compound & system & functional & remark & final-state energy on the reaction path, measured from the unreacted neutral site and isolated NH3 [eV] \\
\hline
regular Ge-Ge bond near the Ge(001)/GeO2 interface (nitrided GeO2) & 1.1 Å into the Ge from interface 2, total charge 0, reaction: among the atoms of Ge-Ge + NH3, a step that breaks Ge-N, Ge-Ge and N-H and forms Ge-H, Ge-H, Ge-O and Ge-N & DFT-r2SCAN & one path at one site in one model; an end point may not be fully relaxed; not checked against measurements & 1.27 \\